DFT results

Formula; Functional; Remark; Vibrational specific heat (harmonic, T = 500 K) [J/g·K]; Vibrational specific heat (harmonic, T = 600 K) [J/g·K]
As50Sn15Sb5Te30 glass; r²SCAN+rVV10; a learned potential made the glass; 0.247; 0.248
64.5SiO2-26.2GeO2-9.3Al2O3 glass (mol%); r²SCAN+rVV10; a learned potential made the glass; 0.845; 0.895